Simulation summary

## Si$_{3}$H$_{8}$* → SiH$_{3}$SiH$_{2}$SiH$_{2}$* + H* step on Ni/Si-terminated NiSi(111) carrying 0.6 preadsorbed 1,4-diisopropyl-1,4-diazabutadiene (iPr-dad) ligands per nm², 1.54 nm² cell, iPr-dad: 1,4-diisopropyl-1,4-diazabutadiene
harmonic transition-state theory on rev-vdW-DF2 results
remark: this method missed its lab check on clean surfaces' barriers; an adsorbed state may be short-lived; getting through the layer probably has a higher barrier; no saddle, as the path falls straight to the products
log10 of the forward rate constant in s⁻¹ (200 °C): 12.7
log10 of the forward rate constant in s⁻¹ (300 °C): 12.5
log10 of the forward rate constant in s⁻¹ (400 °C): 12.3

## beta-silicon nitride, O-for-N substitution adjacent to H at an interstitial site, N site surrounded by 3 Si atoms averaging 1.73 Å away, m$_{tot}$(q = -1) = 1 μB, m$_{tot}$(q = -2) = 0 μB, q = -2 not in its ground-state configuration
hybrid DFT (HSE06) results
remark: one charge is never the lowest (negative U); the pair isn't bound at some charges; such values missed their lab check
relaxation energy (charge -1, from the geometry of charge -2): 2.05 eV
Huang Rhys factor (charge -1, from the geometry of charge -2): 42
effective phonon energy (charge -1, along the -1/-2 configuration coordinate): 45 meV
effective phonon energy (charge -2, along the -1/-2 configuration coordinate): 53 meV
emission width at 0 K (hole capture at charge -2): 0.80 eV

## 4H-silicon carbide, Al-for-Si substitution adjacent to a Ge-for-Si substitution, 4H polytype, charge 0, spin 1/2, on the hexagonal site of Si and the hexagonal site of Si, about C1 symmetry, nucleus: C with 3 Si at 1.85 to 1.87 Å and 1 Al at 2.01 Å, with the most spin
PBEsol on HSE06 geometries results
remark: probably depends on the cell's size
isotropic ¹³C hyperfine coupling a: 6.49 MHz
axial ¹³C hyperfine coupling b (A∥ = a + 2b): 10.4 MHz
net spin on the atom (in its Voronoi cell): 0.103 electrons

## adsorbate-free W(110), Si atom (bonded to H, and to 3 W of the surface) of intact adsorbed SiH4, adsorbate coverage of 0.88 per nm²
r2SCAN ΔSCF on r2SCAN+rVV10 geometries results
remark: its lab check passed, but had no case like this; partly dissociated, with a bond stretched by over 18%; at best metastable, as a reacted form is lower
core-level Si 2p3/2 binding energy (from the Fermi level, calibrated to one measured line): 100.18 eV

## As$_{2}$Se$_{3}$ in the amorphous state, one CO2 molecule, one amorphous cell, at the diffusion path's bottleneck, nearest atom 1.46 Å from its center in the gas-free matrix, minimum penetrant–matrix distance C–Se 2.87 Å
r2SCAN on r2SCAN+rVV10 geometries results
remark: not checked against measurements; a learned potential made the glass; a lower path may be missing; the top is approximate, as no saddle converged
barrier to permeation (highest point of the easiest path through the glass, relative to the free gas): 1.28 eV
barrier to diffusion (highest point of the easiest path through the glass, relative to the lowest site): 1.23 eV

## Hf(NH$_{3}$)I$_{4}$(ads) → Hf(NH$_{2}$)I$_{4}$(ads) + H(ads) on HfN(100) with mixed Hf/N termination
RPBE//rev-vdW-DF2 results
remark: this method puts whole depositions too far uphill
reaction energy (each species adsorbed separately): -0.61 eV

## α-cristobalite SiO$_{2}$(101) surface with a single-silanol density of 4.9 nm⁻², reaction O-Ge(OMe)3* + Sb(SiMe3)3 → O-Ge(OMe)2(Sb(SiMe3)2)* + SiMe3(OMe) (ligand swap with a co-reactant; following O-H* + Ge(OMe)4 → O-Ge(OMe)3* + MeOH; the grafted Ge is bonded to one O of the surface), surface supercell of 1.63 nm²
ωB97M-V//r2SCAN+rVV10 results
remark: not checked against measurements
activation barrier (from the adsorbed state): 0.86 eV
transition-state energy (relative to the separated reactants): 0.03 eV
reverse barrier (from the adsorbed products): 1.90 eV
overall barrier (largest rise from any state to a later one, desorption included): 0.86 eV

## O-vacancy defect in a-In-Ga-Mg-O of metal composition In:Ga:Mg = 1:1:1 (atomic)
HSE06 (relaxed in HSE06) results
remark: a learned potential made the glass; not checked against measurements
standard deviation over sites of the lowest single-hop barrier (charge +2, the vacancy moves): 0.32 eV

## beta-Ga$_{2}$O$_{3}$ (C2/m) containing 3.2×10²¹ lead atoms per cubic centimeter in place of 8.33% of its gallium atoms, periodically repeated neutral dopants, site with 6 O neighbors and point symmetry m, r2SCAN lattice constants of the pristine host, no SOC
TASK on r2SCAN geometries results
remark: not checked against measurements; its carriers are neither clearly free nor bound
theoretical mean energy of the minority-spin Pb s level in the gap (above the valence band edge): 3.23 eV
theoretical bottom of the minority-spin Pb s level in the gap (above the valence band edge): 2.71 eV
theoretical top of the minority-spin Pb s level in the gap (above the valence band edge): 3.43 eV
filling of the minority-spin Pb s level in the gap: 1 %
share on Pb of the minority-spin Pb s level in the gap: 40 %

## orthorhombic zirconium disilicide [Cmcm, orthorhombic], migration of the Cl interstitial, in its stable configuration Cl displaces Si and occupies its site, along [100], where diffusion is fastest, Cl$_{2}$ pressure of 1 bar, dilute limit assumed, compound formation neglected
r2SCAN+rVV10 + harmonic transition-state theory on rescaled r2SCAN geometries and vibrations results
remark: not checked against measurements; one saddle of the network is mostly a move of host atoms, with an assumed prefactor; reaching this path from the most stable site may cost more
log10 of the permeability in atoms/(m s) (100 °C): -48.9
log10 of the permeability in atoms/(m s) (400 °C): -19.3
log10 of the permeability in atoms/(m s) (800 °C): -5.5

## Ge(111) with a single hydrogen atom chemisorbed on each first-layer germanium atom, etch step (*Ge)3GeH + H(g) → (*Ge)2GeH2 + *Ge• (H• breaking the Ge-Ge back bond), in-plane cell area of 1.25 nm²
r2SCAN+rVV10 results
remark: not checked against measurements
reaction energy (from the separated reactants to the product): -0.83 eV

## Cl on the Si site at the (114)[1$\bar{1}$0] symmetric tilt grain boundary in C11b MoSi$_{2}$, Γ = 1/0.81 atoms/nm²
DFT-PBEsol results
remark: not checked against measurements; the fracture surfaces are metastable
Rice-Wang change in the work of separation per solute atom (negative if embrittling) (solute left where the cleavage finds it): -3.42 eV

## a Si dangling bond (backed by three C) near the interface of SiO2 on the polar faces of 4H-SiC, 0.8 Å into the 4H-SiC from interface 1, the Si face, (0001), of 4H-SiC against SiO2, total charge 0, reaction: Si-H → bare Si + H on a nearby anion
r2SCAN + transition-state theory with a kT/h prefactor results
remark: one path at one site in one model; the same calculation in HSE06 missed its lab check
log10 of the zero-point-corrected forward rate per second (at 125 °C): -25.0
log10 of the zero-point-corrected forward rate per second (at 400 °C): -9.3

## wurtzite zinc oxide [P6$_{3}$mc, hexagonal], Cu-for-Zn substitution adjacent to a missing O atom, spin magnetic moments of 1 and 0 μB in charge states +2 and +1, respectively
HISS results
remark: from an extrapolated curve; such barriers missed their lab check, and real ones can be far lower
classical capture barrier from the configuration-coordinate curves (hole capture at charge +1): 0.29 eV

## gaseous LaPhCl2, name: dichloro(phenyl)lanthanum
binary-encounter-Bethe (BEB) theory on G0W0 levels//ωB97X-D3(BJ) results
remark: not checked against measurements
peak total electron-impact ionization cross section: 26.8 Å²
electron energy at the peak of the ionization cross section: 68 eV

## gas-phase dissociative electron attachment e⁻ + MnCp(CO)2(NH3) → MnCp(CO)(NH3)⁻ (as loosely held pieces) + CO
PBE0-D3(BJ)//ωB97X-D3(BJ) results
remark: not checked against measurements; the double hybrid and the other functionals disagree
thermochemical threshold energy at 0 K: 1.11 eV